Calculated properties

## PbCr (P63/mmc, #194)
DFT (LDA) results
remark: not the ground state
density of states within about 0.2 eV of the Fermi level: 0.796 states/eV per atom
mean Fermi velocity: 4.421 10⁵ m/s
spin polarisation near the Fermi level: -9.89 %
largest spin moment on one atom: 3.715 μB